1. MnFe6As [I4/mmm, No. 139]: DFT-r2SCAN volume 12.2 Å³/atom